Calculated properties

Formula	Space group	experiment	Method	Calculated bandgap energy [eV]
Ag2In2GeS6	Cc	band gap 1.96 eV (monoclinic)	HSE06	2.07
orthorhombic Y6Pt2Sn	Immm	-	r²SCAN	0.00
monoclinic CrFe2As6	P2/m	-	HSE06	0.00
monoclinic CrRhSe4	C2/m	-	HSE06	0.00
orthorhombic Cs3ScSb2	Ibam	-	HSE06	1.32
monoclinic Cs4Rb3AgF8	C2/m	-	r²SCAN	3.70
monoclinic Ba4PSe2Cl	P2/m	-	HSE06	1.25
monoclinic AgGaSn3	C2/m	-	r²SCAN	0.00
C14H14FNO2	P-1	-	HSE06	5.13
orthorhombic Sr3PbBr8	C222	-	HSE06	4.89
monoclinic Na2U3Se8	C2/m	-	HSE06	1.12
PbHgMnCl6	P-31c	-	r2SCAN+U+rVV10	2.74
monoclinic ZnPdBr6	C2/m	-	HSE06	1.19
Li2TiSiO5	P4/nmm	-	HSE06	5.25
Fr2LiAl3F12	R-3m	-	HSE06	9.27
monoclinic FeVTe4	C2/m	-	HSE06	0.00
cubic RhPTe	P2_13	-	HSE06	1.26
orthorhombic Cs3CuTeS9	Cmce	-	HSE06	2.36
triclinic C20H34N4O8Pd	P-1	-	HSE06	4.16
hexagonal BaGaAsO	P6_3mc	-	HSE06	1.71
tetragonal Ba2Mn2OSe2F2	I4/mmm	-	HSE06	2.66
rhombohedral Ba4Ru3NbO12	R-3m	-	HSE06	1.28
rhombohedral CaHfBi2	R-3m	-	HSE06	0.00
cubic K3BiTe3	P2_13	-	HSE06	2.15